First-principles data

Crystal, Symmetry, System, Theory, Remark, Formation energy [eV]
Ta2WMoP4, Amm2, "neutral Ta vacancy (site 1 of 2), 24-atom cell, from the pure elements", PBEsol, -, 3.5
Hf3ZrC4, R-3m, "neutral Hf vacancy (V_Hf) (site 1 of 2), 32-atom supercell, referenced to the pure elements", r²SCAN, doubtful: it includes the strain energy of another functional's geometry, 10.2
Ca2Al3As3, P4mm, "neutral Al vacancy (V_Al) (10-fold site), 32-atom supercell, referenced to the pure elements", PET-OMat-S (machine-learned potential), -, 0.0
Cs2SnI6, Fm-3m, "neutral native Cs interstitial (Cs_i), 36-atom supercell, referenced to the pure elements", PBE, -, -1.8